Computed values

At the ωB97M(2) with measured sublimation enthalpies level, the reaction Ru(cod)(CO)3(g) + 19 O3(g) → Ru(s) + 11 CO2(g) + 6 H2(g) + 19 O2(g) (cod: 1,5-cyclooctadiene) (remark: the same calculation in ωB97M-V missed its lab check) shows a reaction enthalpy ΔH at T = 298 K of -75.02 eV. At the ωB97M(2) with measured sublimation enthalpies level, the reaction 2 MoOCl3(g) + 2 SiH4(g) → Mo(s) + MoO2Cl2(g) + 2 SiCl2(g) + 4 H2(g) (remark: the same calculation in ωB97M-V missed its lab check) shows a reaction enthalpy ΔH at T = 298 K of -0.46 eV.